Simulation summary

* hydrogen interstitial in a-InGaZnO4, mean over samples: HSE06 + transition-state theory with r2SCAN prefactors (remark: a learned potential made the glass; the activation energy is too high, to judge by measurements) log10 D_eff [cm²/s] (T = 100 °C, EF = CBM, trapping at q = -1) -18.3, log10 D_eff [cm²/s] (T = 200 °C, EF = CBM, trapping at q = -1) -14.8
* H interstitial in amorphous Ga-Zn-O (Ga:Zn = 1:1), mean over samples: HSE06 (relaxed in HSE06) + transition-state theory with r2SCAN prefactors (remark: a learned potential made the glass; the activation energy is too high, to judge by measurements) log10 D_eff [cm²/s] (T = 100 °C, EF = CBM, trapping at q = -1) -17.0, log10 D_eff [cm²/s] (T = 200 °C, EF = CBM, trapping at q = -1) -13.7
* H interstitial in amorphous In-Hf-O (In:Hf = 5:1), 155-atom sample no. 4: HSE06 + transition-state theory with r2SCAN prefactors (remark: a learned potential made the glass; the activation energy is too high, to judge by measurements on In-Ga-Zn oxides) log10 D_eff [cm²/s] (T = 100 °C, EF = CBM, trapping at q = -1) -18.4, log10 D_eff [cm²/s] (T = 200 °C, EF = CBM, trapping at q = -1) -14.8, log10 D_eff [cm²/s] (T = 300 °C, EF = CBM, trapping at q = -1) -12.4, log10 D_eff [cm²/s] (T = 400 °C, EF = CBM, trapping at q = -1) -10.7
* interstitial H in amorphous In-Ge oxide (In:Ge = 5:1), mean over samples: HSE06 + transition-state theory with r2SCAN prefactors (remark: a learned potential made the glass; the activation energy is too high, to judge by measurements on In-Ga-Zn oxides) log10 D_eff [cm²/s] (T = 100 °C, EF = CBM, trapping at q = -1) -16.7, log10 D_eff [cm²/s] (T = 200 °C, EF = CBM, trapping at q = -1) -13.5, log10 D_eff [cm²/s] (T = 300 °C, EF = CBM, trapping at q = -1) -11.5, log10 D_eff [cm²/s] (T = 400 °C, EF = CBM, trapping at q = -1) -10.1
* H interstitial in amorphous In-Ga-O (In:Ga = 1:5), 180-atom sample no. 2: DD-PBE0 + transition-state theory with r2SCAN prefactors (remark: a learned potential made the glass; the activation energy is too high, to judge by measurements) log10 of the defect diffusion coefficient in cm²/s for charge state +1 at 200 °C -15.1, log10 of the defect diffusion coefficient in cm²/s for charge state +1 at 300 °C -12.8, log10 of the defect diffusion coefficient in cm²/s for charge state +1 at 400 °C -11.1
* interstitial H in amorphous Ga2O3, 180-atom sample no. 4: HISS + transition-state theory with r2SCAN prefactors (remark: a learned potential made the glass; the activation energy is too high, to judge by measurements) log10 D_eff [cm²/s] (T = 100 °C, EF = CBM, trapping at q = -1) -30.5, log10 D_eff [cm²/s] (T = 200 °C, EF = CBM, trapping at q = -1) -24.3, log10 D_eff [cm²/s] (T = 300 °C, EF = CBM, trapping at q = -1) -20.2, log10 D_eff [cm²/s] (T = 400 °C, EF = CBM, trapping at q = -1) -17.3
* interstitial H in amorphous In-Ga-Zn oxide (In:Ga:Zn = 2:1:3), 162-atom sample no. 7: HSE06 + transition-state theory with r2SCAN prefactors (remark: a learned potential made the glass; the activation energy is too high, to judge by measurements) log10 of the defect diffusion coefficient in cm²/s for charge state +1 at 100 °C -17.2, log10 of the defect diffusion coefficient in cm²/s for charge state +1 at 200 °C -14.0, log10 of the defect diffusion coefficient in cm²/s for charge state +1 at 300 °C -11.9
* H interstitial in amorphous In-Ti-O (In:Ti = 5:1), 155-atom sample no. 2: HSE06 (relaxed in HSE06) + transition-state theory with r2SCAN prefactors (remark: a learned potential made the glass; the activation energy is too high, to judge by measurements on In-Ga-Zn oxides) log10 of the defect diffusion coefficient in cm²/s for charge state +1 at 100 °C -21.1, log10 of the defect diffusion coefficient in cm²/s for charge state +1 at 200 °C -16.7, log10 of the defect diffusion coefficient in cm²/s for charge state +1 at 300 °C -13.9, log10 of the defect diffusion coefficient in cm²/s for charge state +1 at 400 °C -11.8
* interstitial H in amorphous In-Si oxide (In:Si = 5:1), 155-atom sample no. 1: DD-PBE0 + transition-state theory with r2SCAN prefactors (remark: a learned potential made the glass; the activation energy is too high, to judge by measurements on In-Ga-Zn oxides) log10 of the defect diffusion coefficient in cm²/s for charge state +1 at 100 °C -16.7, log10 of the defect diffusion coefficient in cm²/s for charge state +1 at 200 °C -13.6, log10 of the defect diffusion coefficient in cm²/s for charge state +1 at 300 °C -11.6, log10 of the defect diffusion coefficient in cm²/s for charge state +1 at 400 °C -10.1
* interstitial H in amorphous In-Ga-Zn-O with an In:Ga:Zn atomic ratio of 4:1:1, 174-atom sample no. 1: DD-PBE0 + transition-state theory with r2SCAN prefactors (remark: a learned potential made the glass; the activation energy is too high, to judge by measurements) log10 of the defect diffusion coefficient in cm²/s for charge state +1 at 100 °C -21.9, log10 of the defect diffusion coefficient in cm²/s for charge state +1 at 200 °C -17.4
* H interstitial in amorphous In-Ga-O (In:Ga = 1:1), 180-atom sample no. 7: r2SCAN + transition-state theory (remark: a learned potential made the glass; the activation energy is too high, to judge by measurements) log10 of the defect diffusion coefficient in cm²/s for charge state +1 at 100 °C -21.7, log10 of the defect diffusion coefficient in cm²/s for charge state +1 at 200 °C -17.3, log10 of the defect diffusion coefficient in cm²/s for charge state +1 at 300 °C -14.4
* V_O in amorphous In-Ga-Zn-O (In:Ga:Zn = 1:1:2 at. ratio), 162-atom sample no. 4: HISS + transition-state theory with r2SCAN prefactors (remark: a learned potential made the glass; not checked against measurements; corrected for the glass's own relaxation) log10 of the defect diffusion coefficient in cm²/s for charge state +2 at 100 °C -18.0, log10 of the defect diffusion coefficient in cm²/s for charge state +2 at 200 °C -14.6, log10 of the defect diffusion coefficient in cm²/s for charge state +2 at 300 °C -12.5, log10 of the defect diffusion coefficient in cm²/s for charge state +2 at 400 °C -11.0